Calculated properties

DFT (r2SCAN) gives Ga5SmNd2O12 (I41/acd) (remark: 4f moments left out) a magnetization M of 0.00 μB per atom.
DFT (r2SCAN) gives Ga3Ir4As3S6 (R3) a magnetization M of 0.00 μB per atom.
DFT (r2SCAN) predicts that Ta2Zn3N3 (R-3m) has a magnetization M of 0.06 μB per atom.
r²SCAN+U gives Cu5V2O8 (P-4) a magnetization M of 0.07 μB per atom.
DFT (r2SCAN) gives Ti2HfO (Cmmm) a magnetization M of 0.00 μB per atom.
HSE06+D3 gives calcium hydride (Fm-3m) a magnetization M of 0.00 μB per atom.
DFT (r2SCAN) gives Th3CrLu2O12 (Cmme) a magnetization M of 0.00 μB per atom.
DFT (r2SCAN) gives KYZr2Te6 (P-31m) a magnetization M of 0.00 μB per atom.
hybrid DFT (HSE06) predicts that AlPtTa (F-43m) has a magnetization M of 0.00 μB per atom.
r²SCAN+rVV10 gives Ti2PbSrO6 (I4mm) a magnetization M of 0.00 μB per atom.
DFT (r2SCAN) predicts that Mo4V3Sr3S14F3 (P-6) has a magnetization M of 0.00 μB per atom.
r²SCAN+rVV10 predicts that Si3C4 (Pbam) has a magnetization M of 0.00 μB per atom.